{"formula": "OH-terminated SiO₂(101) (α-cristobalite, single silanols, 4.9 OH nm⁻²)", "case": "etch step (*O)3Zr(OH) + HF(g) → (*O)3ZrF + H2O(g) (HF replacing OH; Zr in place of the reacting Si atom), 1.63 nm² cell", "xc": "HSE06-D3(BJ)//r2SCAN+rVV10 with a CCSD(T) cluster correction", "remark": "not checked against measurements; a lower adsorbed state, with the proton already passed, may exist", "adsorption energy before reaction (negative if bound) [eV]": -0.61}
{"formula": "bare m-HfO₂(1̄11) surface", "case": "etch step *HfF2 + *O + HF(g) → *HfF2-F + *O-H (HF splitting its H-F bond; once the site has reacted with 2 HF), 1.31 nm² cell", "xc": "RPBE//r2SCAN+rVV10", "remark": "not checked against measurements", "adsorption energy before reaction (negative if bound) [eV]": -0.75}
{"formula": "H/4H-SiC(0001) at a coverage of one H on every surface Si site", "case": "etch step (*C)2SiH2 + H(g) → (*C)SiH3 + *C• (H• breaking the Si-C back bond, from the Si side; once the site has reacted with 1 H2), 0.98 nm² cell", "xc": "HSE06-D3(BJ)//r2SCAN+rVV10", "remark": "not checked against measurements; on the hexagonally stacked one of this polytype's two terraces", "adsorption energy before reaction (negative if bound) [eV]": -0.03}
{"formula": "Si(111) capped by a monolayer of F, one on each topmost Si", "case": "etch step (*Si)3SiF + HF(g) → (*Si)2SiF2 + *SiH (HF breaking the Si-Si back bond), 1.15 nm² cell", "xc": "HSE06-D3(BJ)//r2SCAN+rVV10", "remark": "not checked against measurements", "adsorption energy before reaction (negative if bound) [eV]": -0.08, "reaction energy (from the separated reactants to the product) [eV]": -0.31}
{"formula": "Cl-covered Si(001)-2×1", "case": "reaction SiH2(g) + Cl* → SiH2Cl* (insertion in a surface bond) at a surface Ge atom next to Si, 2.36 nm² cell", "xc": "HSE06-D3(BJ)//r2SCAN+rVV10", "remark": "not checked against measurements; a structure isn't fully relaxed", "adsorption energy before reaction (negative if bound) [eV]": -1.97, "reaction energy (from the separated reactants to the product) [eV]": -3.30}
{"formula": "amorphous Si3N4 with 4.3 F and 4.3 NH per nm²", "case": "etch step (*N)SiF3 + HF(g) → *NH + SiF4(g) (HF breaking the last Si-N back bond; once the site has reacted with 2 HF), at the Si that starts bonded to F at 1.57, F at 1.58, F at 1.58 and N at 1.67 Å, whose 1.67 Å bond breaks, 1.16 nm² cell", "xc": "rev-vdW-DF2//r2SCAN+rVV10", "remark": "not checked against measurements; one patch of a glass that a learned potential made; one site of one small amorphous model; the surface is metastable, as it has a lower form", "adsorption energy before reaction (negative if bound) [eV]": -0.30}
{"formula": "Ge(110) with H termination away from the reaction site", "case": "reaction Al(CH3)3(g) → Al(CH3)2* + CH3* (dissociative adsorption) at two bonded surface atoms (bare Ge and bare Ge), 1.36 nm² cell", "xc": "rev-vdW-DF2//r2SCAN+rVV10", "remark": "not checked against measurements", "adsorption energy before reaction (negative if bound) [eV]": -0.58, "reaction energy (from the separated reactants to the product) [eV]": -1.52}
{"formula": "otherwise H-covered GaN(0001)", "case": "reaction GaH(g) + NH2* → NH(GaH2)* (insertion in a surface bond) at a surface Ga atom, H on three top atoms in four, a neighbouring Ga bears H, 1.05 nm² cell", "xc": "rev-vdW-DF2//r2SCAN+rVV10", "remark": "not checked against measurements; the surface rearranged as it relaxed", "adsorption energy before reaction (negative if bound) [eV]": -2.64, "reaction energy (from the separated reactants to the product) [eV]": -1.71}